{"compound": "anosovite-type Ta3N5", "system": "Al_i, μ_Al = -2.24 eV referenced to elemental Al", "method": "r2SCAN with HSE06 band edges + a hydrogenic model with r2SCAN's band mass", "remark": "a lower state may be missing; not checked against measurements", "formation energy with Fermi level at valence band top (charge +2) [eV]": -0.71, "formation energy with Fermi level at valence band top (charge +1) [eV]": 1.55, "formation energy with Fermi level at valence band top (charge 0) [eV]": 3.82}
{"compound": "TiN(111), with a full layer of O in the places of the next N, and H on one O in three", "system": "reaction [C5H13O2Si]* + Ru(tmm)(CO)3 → [C5H13O2Si]Ru(tmm)(CO)2* + CO (Ru(tmm)(CO)3 = tricarbonyl(trimethylenemethane)ruthenium) at a full inhibitor layer of trimethoxy(propyl)silane (bound by Si(nPr)(OMe)3 + H* → SiC5H13O2* + CH4O; 1.8 per nm²), less one molecule per cell,, 1.62 nm² cell", "method": "r2SCAN+rVV10", "remark": "not checked against measurements", "transition-state energy (relative to the separated reactants) [eV]": 1.08, "activation barrier (from the adsorbed state) [eV]": 1.90, "reaction energy (from the separated reactants to the adsorbed products) [eV]": 0.78, "reaction energy (from the separated reactants to the separated products) [eV]": 1.11}
{"compound": "HOCl + GeH2(GeH3)2 → HCl + GeH2(GeH3)(OGeH3) (in water)", "system": "1 mol dm⁻³ in pure water, undissociated forms, no explicit solvent", "method": "ωB97M-V/C-PCM//B3LYP-D4", "remark": "checked against only a few measurements", "Gibbs energy of reaction at 25 °C [kJ/mol]": -253.0}
{"compound": "gas-phase ligand exchange SiH2I2 + SiH2Cl2 → SiH2ClI + SiH2ClI", "method": "ωB97M-V//ωB97X-D3(BJ)", "remark": "not checked against measurements", "activation enthalpy at 298 K (from separated reactants, singlet path) [kJ/mol]": 145.6}
{"compound": "α-cristobalite SiO2(101) with 4.9 NH2 per nm²", "system": "N atom (in C9H24HfN3; bonded to 2 C and Hf; accepting an H bond from N) of the adsorbed product of the step N-H* + Hf(NEtMe)4 → N-Hf(NEtMe)3* + HNEtMe, coverage 0.61 per nm²", "method": "PBEsol ΔSCF on r2SCAN+rVV10 geometries", "remark": "not checked against measurements; one of several forms of this termination; the surface is metastable, as it has a lower form; the product may have lower forms", "core-level N 1s binding-energy shift (relative to N bonded to 2 C and Hf in gaseous Hf(NEtMe)4) [eV]": -0.73}
{"compound": "amorphous InGaZnO4 of low density (5.53 g/cm³)", "system": "O atom (bonded to 1 In, 1 Ga and 1 Zn; 3.28 Å from the defect) at interstitial H (charge -1; as H on metal; nearest metals In at 1.9 Å, In at 2.3 Å, Ga at 3.2 Å, In at 3.2 Å and In at 3.3 Å)", "method": "HSE06 on r2SCAN geometries", "remark": "such values missed their lab check; a learned potential made the glass; usually not the lowest form at this charge", "quadrupole coupling C_Q of ¹⁷O [MHz]": 6.06}
{"compound": "ring fragment cyclo[CH(SiI2)CHCHCHCH] adsorbed on the Si-terminated NbSi2(10-12) facet", "method": "rev-vdW-DF2", "remark": "a bond is so stretched that an adsorbate may be little more than its pieces; some starts fell apart, so it may be short-lived", "shortest bond from adsorbate I to surface Si [Å]": 2.67, "shortest bond from adsorbate I to surface Nb [Å]": 3.10, "shortest bond from adsorbate Si to surface Nb [Å]": 2.56, "shortest bond from adsorbate Si to surface Si [Å]": 2.76, "shortest bond from adsorbate C to surface Si [Å]": 1.97, "shortest bond from adsorbate C to surface Nb [Å]": 2.79}
{"compound": "cubic Y2O3", "space_group": "Ia-3, no. 206", "system": "O_i, defect charge +1, electron spin 1/2, point symmetry ~C1", "method": "HSE06", "net spin on all the O atoms [electrons]": 1.01, "net spin on all the Y atoms [electrons]": -0.01}
{"compound": "adsorption layer of SiF on the (210) facet of HfSi (silicon termination, cell edges b < c < a)", "system": "periodic surface cell of 1.07 square nanometres", "method": "RPBE//rev-vdW-DF2", "remark": "not checked against measurements", "mean formation energy per adsorbate (3.7 per nm², against HF(g), SiH4(g) and H2(g)) [eV]": -1.05, "mean formation energy per adsorbate (7.5 per nm², against HF(g), SiH4(g) and H2(g)) [eV]": -1.00, "mean formation energy per adsorbate (9.4 per nm², against HF(g), SiH4(g) and H2(g)) [eV]": -0.92, "mean formation energy per adsorbate (11.2 per nm², against HF(g), SiH4(g) and H2(g)) [eV]": -0.83, "mean formation energy per adsorbate (12.2 per nm², against HF(g), SiH4(g) and H2(g)) [eV]": -0.76, "mean formation energy per adsorbate (13.1 per nm², against HF(g), SiH4(g) and H2(g)) [eV]": -0.66}
{"compound": "a-Al2O3 with a surface OH coverage of 7.2 per nm²", "system": "reaction O-H* + GaMe3 → O-GaMe2* + CH4 (GaMe3 = trimethylgallium) at a full inhibitor layer of (dimethylamino)trimethylsilane (bound by SiMe3(NMe2) + H* → SiC3H9* + C2H7N; 2.7 per nm²), supercell area 1.11 nm², p_gas = 10 Pa", "method": "transition-state theory on r2SCAN+rVV10", "remark": "not checked against measurements; one patch of a glass that a learned potential made; the slab has a lower form; with estimated vibrations", "log10 of the rate constant of desorption of the gaseous product in s⁻¹ (250 °C)": 11.9, "log10 of the reaction probability per collision (250 °C)": -9.2}
{"compound": "I⁻ production by DEA to gas-phase GeClI with GeCl as the neutral fragment", "method": "PBE0-D3(BJ)//ωB97X-D3(BJ)", "remark": "not checked against measurements", "thermochemical threshold energy at 0 K [eV]": -0.14}
{"compound": "CH3CH2OH* → CH3CH2O* + H* on Rh(111) precovered with 9.9 CO/nm²", "system": "periodic surface cell of 1.01 square nanometres", "method": "RPBE//rev-vdW-DF2", "reverse activation barrier from the separately adsorbed products [eV]": 0.68, "energy of the transition state relative to the gas-phase reactant [eV]": 1.98, "energy of the transition state less that on the clean surface, both relative to the gas [eV]": 0.98}
{"compound": "gaseous CO", "system": "name: carbon monoxide", "method": "binary-encounter-Bethe (BEB) theory on Hartree-Fock orbitals with an ωB97M-V threshold", "remark": "not checked against measurements", "electron energy at the peak of the ionization cross section [eV]": 98}
{"compound": "amorphous In-Ga-Zn oxide (In:Ga:Zn = 2:1:3)", "system": "O atom (bonded to 2 In and 1 Ga at 1.89 to 2.07 Å), defect-free, quenched sample 2", "method": "HSE06 on r2SCAN geometries", "remark": "such values missed their lab check; a learned potential made the glass", "quadrupole coupling C_Q of ¹⁷O [MHz]": 4.79}
{"compound": "a free-standing (111) film of 5 cation layers cut from polar orthorhombic (Pca21) ZrO2", "system": "polar axis c, with 2 H2O taken up on each face and 1 × (H⁺ taken off on the positive face and H⁺ added on the negative face) per 46 Å² cell", "method": "LDA on r2SCAN+rVV10 geometries", "remark": "not checked against measurements; sensitive to the arrangement of H", "vacuum level at the polarization's positive face minus that at its negative face [eV]": -0.46}
{"compound": "SiHF adsorbed on Si-terminated IrSi(011) (axes b < a < c)", "method": "rev-vdW-DF2", "remark": "this method missed its lab check", "formation energy (against HF(g), SiH4(g) and H2(g)) [eV]": -2.60}
{"compound": "B20 PtAl", "space_group": "P213, no. 198", "system": "cell and coordinates from the r²SCAN meta-GGA", "method": "HSE06 + Boltzmann transport with a constant mean free path", "remark": "the same calculation in r2SCAN missed its lab check", "apparent carrier density from the size of the mean Hall coefficient at 295 K [×10²² cm⁻³]": 0.399, "Hall mobility at 295 K per nm of mean free path [cm²/(V s)]": 4.01}
{"compound": "C6H10N3O2⁺ in aqueous solution", "system": "singlet, protonated at amine N and ring N ×2; ligand, in any protonation state: L-histidinate", "method": "B3LYP-D4/C-PCM with 12 explicit outer waters", "mean number of hydrogen bonds donated to the outer waters": 4, "mean number of hydrogen bonds accepted from the outer waters": 3.7}
{"compound": "gas-phase dissociation Ge(CH2SiMe3)Cl3⁺ → Ge(CH2SiMe3)Cl2 + Cl⁺", "method": "ωB97M-V//ωB97X-D3(BJ)", "remark": "not checked against measurements", "dissociation energy at 0 K [eV]": 7.42}
{"compound": "amorphous InGaZnO_x (In/Ga/Zn molar ratio 1/1/2)", "system": "O atom (neighbours Ga at 1.87 Å (which has 4 O), Zn at 2.01 Å (4 O), Ga at 2.15 Å (5 O), In at 2.22 Å (5 O)), defect-free quenched configuration #3", "method": "HSE06 ΔSCF on r2SCAN geometries", "remark": "not checked against measurements; a learned potential made the glass", "core-level O 1s binding-energy shift (relative to its element's mean in the defect-free film) [eV]": 0.43}
{"compound": "amorphous InGaZnO_x (In/Ga/Zn molar ratio 3/1/2)", "system": "O atom (bonded to 2 In and 2 Zn; 2.98 Å from the defect) at interstitial H (charge -1; as H on metal; nearest metals In at 1.8 Å, In at 2.0 Å, In at 2.8 Å, In at 3.0 Å and In at 3.4 Å)", "method": "r2SCAN", "remark": "such values missed their lab check; a learned potential made the glass; usually not the lowest form at this charge; includes a lasting rearrangement of the glass", "quadrupole coupling C_Q of ¹⁷O [MHz]": -2.51, "field-gradient asymmetry η": 0.32}
{"compound": "TaSi2", "space_group": "P6222", "system": "neutral Si vacancy, removed Si referred to the pure element", "method": "PBEsol on rescaled r2SCAN geometries", "remark": "not checked against measurements", "defect formation energy [eV]": 2.3}
{"compound": "clean Mo(110)", "system": "Si atom (bonded to 2 H and N, and to 2 Mo of the surface; one of 2 alike) of intact adsorbed trisilylamine, surface coverage 0.89 nm⁻²", "method": "RPBE ΔSCF on r2SCAN+rVV10 geometries", "remark": "not checked against measurements; partly dissociated, with a bond stretched by over 18%; at best metastable, as a reacted form is lower", "core-level Si 2p3/2 binding-energy shift (relative to Si bonded to 3 H and N in gaseous SiH3(NSi2H6), after adding the adsorbate-free surface's work function) [eV]": -2.11}
{"compound": "hydrogen-terminated 4H-SiC(0001) surface with one H bonded to each topmost Si", "system": "MoOCl4 adsorbed, 0.98 nm² periodic slab model", "method": "transition-state theory on HSE06-D3(BJ)//r2SCAN+rVV10", "remark": "not checked against measurements; an electron probably moves on adsorption; on the hexagonally stacked one of this polytype's two terraces", "log10 of the rate constant of molecular desorption in s⁻¹ (150 °C)": 10.1, "log10 of the rate constant of molecular desorption in s⁻¹ (250 °C)": 11.3, "log10 of the rate constant of molecular desorption in s⁻¹ (350 °C)": 12.1, "log10 of the rate constant of molecular desorption in s⁻¹ (450 °C)": 12.7}
{"compound": "the gas-phase dissociative ionization e⁻ + IrMeF2 → IrF2 + CH3⁺ + 2 e⁻", "method": "CCSD(T)//ωB97X-D3(BJ)", "remark": "not checked against measurements", "thermochemical threshold energy at 0 K [eV]": 12.35}
{"compound": "Ba3Al5", "space_group": "P63/mmc", "system": "r2SCAN structure", "method": "r2SCAN", "mean Fermi velocity [×10⁵ m/s]": 4.32}
{"compound": "amorphous InGaZnO_x (In/Ga/Zn molar ratio 5/1/3)", "system": "O vacancy (charge +1; the missing O was bonded to 2 In and 2 Zn; nearest metals Zn at 2.0 Å, Zn at 2.0 Å, In at 2.5 Å, In at 2.7 Å and Zn at 2.8 Å)", "method": "LAK on r2SCAN geometries", "remark": "not checked against measurements; a learned potential made the glass; it may ionize in a larger cell; this form is never the stable one in HSE06", "standard deviation of the whole ESR pattern from In, Ga and H hyperfine splittings [mT]": 18.7, "standard deviation of the whole ESR pattern from In, Ga and H hyperfine splittings (without the nucleus that adds most) [mT]": 15.5, "participation ratio of the spin (as a share of a cell of about 170 atoms)": 0.064}
{"compound": "aqueous [Ag(C3H4N2)(H2O)2]⁺", "system": "T-shaped, singlet, ligand bound by 1 ring N, protonated at ring N; ligand, in any protonation state: imidazole", "method": "ωB97M-V/SMD//B3LYP-D4 with no outer waters", "HOMO energy [eV]": -9.284, "LUMO energy (may be a diffuse state) [eV]": 0.463, "continuum solvation energy [kJ/mol]": -252.7, "dipole moment (about the center of mass) [D]": 4.12}
{"compound": "gas-phase dissociative electron attachment e⁻ + ZnH(NHtBu) → ZnH⁻ + NHtBu", "method": "ωB97M-V//ωB97X-D3(BJ)", "remark": "not checked against measurements", "thermochemical threshold energy at 0 K [eV]": 2.54}
{"compound": "a-HfO2 with a surface OH coverage of 6.7 per nm²", "system": "H2 adsorbed on a full inhibitor layer of aniline (bound by aniline + OH* → C6H6N* + H2O; 4.2 per nm²), supercell area 1.19 nm², p_gas = 10 Pa", "method": "transition-state theory on optB88-vdW//r2SCAN+rVV10", "remark": "r2SCAN+rVV10 missed its lab check on layers' densities and losses; one patch of a glass that a learned potential made", "log10 of the equilibrium fractional coverage by the intact molecule, ignoring reactions (250 °C)": -9.6}
{"compound": "reaction CH3CH2CH2C* → CH3CH2CHC* + H* on Si-terminated ZrSi2(021) (axes c < a < b)", "method": "rev-vdW-DF2", "C-H distance in the transition state (breaking bond) [Å]": 1.44, "magnitude of the transition state's imaginary frequency (rigid slab) [cm-1]": 874, "net Bader charge on the adsorbate in the transition state [e]": -1.48, "zero-point correction to the forward barrier [eV]": -0.15}
{"compound": "amorphous InGaZnO_x (In/Ga/Zn molar ratio 1/4/1)", "system": "Zn atom (bonded to 5 O at 1.95 to 2.33 Å), defect-free quenched configuration #2", "method": "r2SCAN with semicore states", "remark": "such values missed their lab check; a learned potential made the glass", "quadrupole coupling C_Q of ⁶⁷Zn [MHz]": -16.0}